According to DFT (r2SCAN), Mn3Pd2Ga (space group C2/m) has a D_calc of 8.26 g/cm^3, an energy above the convex hull of competing phases of 60 meV atom⁻¹, a cohesive energy Ec of 3.84 eV/atom and a total DOS at the Fermi energy of 0.38 per eV per atom.
According to DFT (r2SCAN), IrBiSb (space group P21/c) has a D_calc of 12.19 g/cm^3, an energy above the convex hull of competing phases of -17 meV atom⁻¹ and a cohesive energy Ec of 4.25 eV/atom.
At the r2SCAN+rVV10 level, Mg3WP4 (space group P-6m2) shows a D_calc of 4.60 g/cm^3, an energy above the convex hull of competing phases of 239 meV atom⁻¹, a cohesive energy Ec of 3.93 eV/atom and a total DOS at the Fermi energy of 0.29 per eV per atom.
According to DFT (r2SCAN), ScAgC (space group P4/mmm) has a D_calc of 6.22 g/cm^3, an energy above the convex hull of competing phases of 247 meV atom⁻¹, a cohesive energy Ec of 4.99 eV/atom and a total DOS at the Fermi energy of 0.49 per eV per atom.
At the DFT (r2SCAN) level, Co5Pd3 (space group P4/mmm) shows a D_calc of 10.14 g/cm^3, an energy above the convex hull of competing phases of 76 meV atom⁻¹, a cohesive energy Ec of 4.43 eV/atom and a total DOS at the Fermi energy of 0.77 per eV per atom.
At the DFT (r2SCAN) level, K2NaScO3 (space group Cmme) shows a D_calc of 2.59 g/cm^3, an energy above the convex hull of competing phases of 25 meV atom⁻¹ and a cohesive energy Ec of 4.46 eV/atom.
According to r2SCAN+rVV10, BiSb2Se5 (space group Pnnm) has a D_calc of 6.27 g/cm^3, an energy above the convex hull of competing phases of 26 meV atom⁻¹ and a cohesive energy Ec of 3.00 eV/atom.
According to DFT (r2SCAN), W4MnSi2 (space group Immm) has a D_calc of 13.28 g/cm^3, an energy above the convex hull of competing phases of 161 meV atom⁻¹, a cohesive energy Ec of 6.37 eV/atom and a total DOS at the Fermi energy of 0.35 per eV per atom.